Simulation summary

compound & symmetry & case & functional & remark & orientationally averaged effective hole mass (harmonic average) [m_e] \\
\hline
tetragonal In$_6$ScBN$_8$ & P$\bar{4}$2m & - & DFT (PBEsol) & doubtful & 1.515 \\
monoclinic Be$_3$Cd$_4$SeTe$_6$ & Cm & - & PBE+D3 & - & 0.297 \\
monoclinic InGa$_2$P$_3$ & Cm & uniaxial [100] strain of +2.25%, laterally clamped & DFT (PBE) & - & 0.229 \\
monoclinic ordered MgSi$_{0.5}$Ge$_{0.5}$O$_3$ & Cm & - & mBJ & - & 3.617 \\
monoclinic ordered Hf$_{0.25}$Zr$_{0.25}$Ti$_{0.5}$O$_2$ & Cm & under +1.12% shear between [010] and [100] & DFT (r2SCAN) & doubtful & 5.086 \\
tetragonal ordered Ge$_{0.1}$Si$_{0.9}$ & I$\bar{4}$m2 & under uniaxial strain of +1.6% in the [100] direction & DFT (PBEsol) & doubtful: the gap is so narrow that the bands may be inverted & 0.210 \\
orthorhombic HfSi$_2$O$_6$ & C222 & - & DFT (PBEsol) & doubtful & 1.961 \\
rhombohedral BaAl$_2$ZrO$_6$ & R32 & - & DFT (PBEsol) & - & 1.028 \\
rhombohedral cadmium metastannate (CdSnO$_3$) & R32 & - & RPBE & doubtful & 1.739 \\
rhombohedral ordered In$_{0.5}$GaAl$_{0.5}$S$_3$ & R3 & - & DFT (PBE) & - & 0.622 \\
Si5GeN8 & Cc & +6.75% shear strain between [001] and [010] & DFT (r2SCAN) & doubtful & 1.392 \\
orthorhombic LaHfNO$_2$ & Pmma & P = 9 GPa & DFT (r2SCAN) & - & 0.619 \\